Calculated properties

A neutral vacant nitrogen site (next to 3 Ge and 1 Mg) in trigonal MgGeN$_2$ (space group P3m1) (36-atom cell, chemical potentials of the pure elements) was studied in PBEsol, where its E$_{form}$ equals 2.60 eV.
A neutral vacant potassium site in orthorhombic CsKBrI (space group Pmm2) (+1% biaxial epitaxial strain on (100) (ordered-phase indexing), 32-atom simulation cell, elemental phases as reference) was studied in PBEsol, where its E$_{form}$ equals 4.15 eV.
A neutral indium antisite on the tellurium site (site 2 of 2) in rhombohedral indium telluride In$_4$Te$_3$ (space group R$\bar{3}$m) (supercell of 28 atoms, under tellurium-rich conditions) was studied in PET-MAD-S 1.6 (machine-learned potential), where its E$_{form}$ equals 1.68 eV.
A neutral vacant gold site in monoclinic intermetallic Fe$_2$Ni$_2$AuCu (space group Pm) (36-atom cell, chemical potentials of the pure elements) was studied in PBE, where its E$_{form}$ equals 0.83 eV.
A neutral vacant oxygen site in tetragonal hafnium oxide HfO$_2$ (space group P4$_2$/nmc) (24-atom supercell at +3% equibiaxial strain parallel to (001), O-rich growth conditions) was studied in SevenNet-l3i5+D3(BJ) (machine-learned potential), where its E$_{form}$ equals 6.67 eV.
Within WC, a neutral Si-on-C antisite in Si5C3 (space group P-43m) (32-atom cell, Si-rich) (remark: doubtful: it includes the strain energy of another functional's geometry) is found to have an E$_{form}$ of 0.98 eV.
A neutral selenium interstitial in triclinic Bi$_3$Sb$_3$Se$_4$Te$_5$ (space group P1) (30-atom cell, chemical potentials of the pure elements) was studied in PBE+D3 (remark: doubtful: it includes the strain energy of another functional's geometry), where its E$_{form}$ equals 0.76 eV.
Neutral oxygen in an interstitial position in hcp Al (36-atom cell, chemical potentials of the pure elements) was studied in MACE-MPA-0 (machine-learned potential), where its E$_{form}$ equals -3.92 eV.
A neutral germanium antisite on the tin site in orthorhombic ordered Sn$_{0.5}$Ge$_{0.5}$O$_2$ (space group Cmmm) (24-atom cell, chemical potentials of the pure elements) was studied in PBE (remark: doubtful: it includes the strain energy of another functional's geometry), where its E$_{form}$ equals -0.03 eV.
Within r2SCAN+D4, a neutral vacant aluminum site (next to 1 As, 1 P and 2 Sb) in triclinic Al$_5$PAs$_3$Sb (space group P1) (30-atom cell, chemical potentials of the pure elements) (remark: doubtful: it includes the strain energy of another functional's geometry) is found to have an E$_{form}$ of 3.26 eV.
Within PBE, a neutral vacant copper site (5-fold site) in tetragonal strontium copper antimonide SrCu$_2$Sb$_2$ (space group P4/nmm) (30-atom cell, chemical potentials of the pure elements) (remark: doubtful: it includes the strain energy of another functional's geometry) is found to have an E$_{form}$ of -0.23 eV.
Neutral carbon in an interstitial position in monoclinic zirconium titanium molybdenum silicide ZrTi$_3$Mo$_4$Si$_8$ (space group C2) (32-atom cell, chemical potentials of the pure elements) was studied in r²SCAN, where its E$_{form}$ equals 0.94 eV.
A neutral Al vacancy (site 3 of 3) in InGa2Al3N6 (space group P3m1) (36-atom cell, from the pure elements) was studied in PBEsol, where its E$_{form}$ equals 9.03 eV.
A neutral hafnium interstitial in B1 HfC (supercell of 32 atoms, under hafnium-rich conditions) was studied in MACE-MPA-0 (machine-learned potential), where its E$_{form}$ equals 10.03 eV.
Within r²SCAN, a neutral phosphorus antisite on the indium site in CuAu-ordered In$_{0.5}$Ga$_{0.5}$P (32-atom cell, chemical potentials of the pure elements) (remark: doubtful: it includes the strain energy of another functional's geometry) is found to have an E$_{form}$ of 2.76 eV.
A neutral germanium antisite on the tin site in trigonal SnSi$_3$CGe$_3$ (space group P3m1) (32-atom cell, chemical potentials of the pure elements) was studied in PBE (remark: doubtful: it includes the strain energy of another functional's geometry), where its E$_{form}$ equals 0.23 eV.